Simulation summary

- tetragonal diplatinum silicide (Pt2Si) (#139), free-standing (001) nanofilm (thickness 0.4 nm), 3-layer slab, Si-terminated on both sides: PBEsol on rescaled r²SCAN geometries N(EF) 0.128 states/(eV atom)
- a-Ru45Mo30N25, liquid-quenched: LDA on PBEsol geometries (remark: a learned potential made the glass) DOS at the Fermi level 0.69 states/(eV atom)
- cubic nickel monoaluminide (NiAl) (#221), F randomly substituted for Ni, concentration 24% on the nickel sublattice, 11.8 per 100 sites overall: r²SCAN on PBEsol geometries (remark: the lattice partly rebuilt itself on relaxing) N(EF) 0.31 states/(eV atom)
- hexagonal tantalum disilicide (TaSi2) (#180), free-standing (10-11) nanofilm (thickness 1.13 nm), 29-atomic-layer slab with two Si-terminated surfaces, each cleaved 0.67 Å above the underlying Si layer: r2SCAN meta-GGA N(EF) 0.438 states/(eV atom)
- a-Mo48N12O40, liquid-quenched: DFT (PBEsol) (remark: a learned potential made the glass) DOS at the Fermi level 0.44 states/(eV atom)
- hexagonal titanium (Ti) (#194), freestanding [2-1-10]-oriented nanowire, 0.61 nm in diameter,, periodic cell containing 5 atoms: RPBE on rescaled r²SCAN geometries (remark: partly reconstructed from the ideal cut) N(EF) 1.43 states/(eV atom)
- cubic iridium (Ir) (#225), As randomly substituted for Ir, c = 2.9/100 per lattice site: DFT (PBEsol) N(EF) 0.91 states/(eV atom)
- CuAl2 (I4/mcm), randomly placed Co atoms on Cu sites, 11.9 per 100 lattice sites, or 36% of the Cu sites: DFT (PBEsol) N(EF) 0.43 states/(eV atom)
- cubic hafnium nitride (HfN) (#225), Cu randomly substituted for Hf, concentration 6% on the hafnium sublattice, 2.9 per 100 sites overall: DFT (PBEsol) N(EF) 0.28 states/(eV atom)
- cubic osmium monosilicide (OsSi) (#221), site-exchange disorder, long-range order parameter S = 0.75 (S = 1 fully ordered, S = 0 fully random), ferromagnetic starting moments: r²SCAN on PBEsol geometries (remark: run without spin, though such a defect may be magnetic; the lattice partly rebuilt itself on relaxing; this functional tends to overestimate metals' moments; relaxed without spin) N(EF) 0.23 states/(eV atom), ΔE per atom with respect to the ideal crystal 0.230 eV/atom
- cubic nickel (Ni) (#225), free-standing (111) nanofilm (thickness 1 nm), thickness of 5 atomic planes: DFT (PBEsol) N(EF) 1.75 states/(eV atom)
- hexagonal niobium disilicide (NbSi2) (#180), freestanding [2-1-10]-oriented nanowire, 1.18 nm in diameter,, 36 atoms/cell, cell formula Nb12Si24: RPBE on rescaled r²SCAN geometries (remark: partly reconstructed from the ideal cut; functionals differ widely on its moments; its moments gain little, and may vanish with more k-points) N(EF) 0.424 states/(eV atom)
- hexagonal ruthenium (Ru) (#194), Hf randomly substituted for Ru, c = 3.1/100 per lattice site: LDA on PBEsol geometries N(EF) 0.80 states/(eV atom)
- cubic platinum (Pt) (#225), free-standing (111) nanofilm (thickness 0.68 nm), slab of 3 atomic layers, ordered H adlayer (7.5 atoms/nm²) on the top surface: DFT (PBEsol) DOS at EF per conductor atom 1.81 states/(eV atom)
- a-Ti36W24N40, liquid-quenched: DFT (PBEsol) (remark: its elements have begun to separate, so it may depend on the cell's size; a learned potential made the glass) DOS at the Fermi level 0.48 states/(eV atom)
- cubic triniobium aluminide (Nb3Al) (#223), freestanding [110]-oriented nanowire, 0.86 nm in diameter,, 24 atoms/cell, cell formula Al6Nb18: r2SCAN meta-GGA (remark: magnetic here, unlike the bulk, perhaps spuriously; functionals differ widely on its moments) N(EF) 0.527 states/(eV atom)